BaMg3Te4 (P63/mmc) by DFT (r2SCAN) → static dielectric constant 22.8
Ge1 Ir1 Nb1 (P-6m2) by MACE-MPA-0 (machine-learned potential) (remark: without LO-TO splitting) → highest zone-center phonon 226 cm-1
ordered GaMo0.5W0.5O4F (P-4m2), -0.8% uniaxial strain along [100] by DFT-PBEsol → lowest optical phonon at the zone centre (negative if imaginary) -75.99 cm⁻¹
Pt1 Ta5 (Cmmm) by DFT (r2SCAN) → volume 17.4 Å³/atom
In1 Sc2 Zn1 (Pmmm) by hybrid DFT (HSE06) → density of states within about 0.2 eV of the Fermi level 0.464 states/eV per atom, mean Fermi velocity 4.375 10⁵ m/s, shear modulus (Hill average) 44.58 GPa, Young's modulus (Hill average) 111.8 GPa, Poisson's ratio (Hill average) 0.254, longitudinal speed of sound in a polycrystal 4.974 km/s
Ir1 Ru2 W1 (P4/mmm) by DFT-PBEsol (remark: without LO-TO splitting) → highest zone-center phonon 192 cm-1
Co2 La1 Mg1 P2 (P-3m1) by DFT (r2SCAN) (remark: without LO-TO splitting) → highest zone-center phonon 401 cm-1
La6 Lu1 O2 Sc1 (Fm-3m), -1% biaxial strain in the (001) plane by hybrid DFT (HSE06) → density of states within about 0.2 eV of the Fermi level 0.668 states/eV per atom, energy relative to the unstrained cell 1.673 meV/atom, mean in-plane stress, positive in tension -1.002 GPa
Hf2 Pt1 S6 (P-3m1), -1% uniaxial strain along [11-20] by rVV10 (remark: without LO-TO splitting) → highest zone-center phonon 325 cm-1
Ca2MgAsSb (Cmc21) by DFT-PBEsol → volume 27.1 Å³/atom
ordered K0.5Li0.5BO2 (I-4) by RPA@r2SCAN (remark: doubtful: the cell and its end members may not have kept one structure) → energy of mixing from KBO2 and LiBO2 in the I-42d structure 171.6 meV/atom
Ag1 Ir2 Sn2 (P-3m1) by DFT-PBEsol → lowest optical phonon at the zone centre (negative if imaginary) 72.59 cm⁻¹, resistivity from phonons at 300 K (in the basal plane) 12.45 μΩ cm, resistivity from phonons at 300 K (along c) 28.73 μΩ cm, electron-phonon coupling constant λ 0.459, electrons' mean free path at 300 K 7.942 nm
Ag1 Cd1 Cu1 Ge1 S2 Se2 (C2) by DFT (r2SCAN) → density 5.241 g/cm³, mean distance to the nearest neighbour 2.368 Å, lattice constant a 8.060 Å, lattice constant b 11.11 Å, lattice constant c 5.708 Å, β of the conventional cell 134.2 °
I1 O6 Sr1 Tl1 (P312) by r2SCAN+D3(BJ)-ATM → formation energy -1.28 eV/atom
CuAgZnGeS4 (I-4), on the lattice of CuAgZnSnS4 by DFT (r2SCAN) → lowest optical phonon at the zone centre (negative if imaginary) 59.18 cm⁻¹
W2SeS2Te (Cm) by rVV10 → volume 21.3 Å³/atom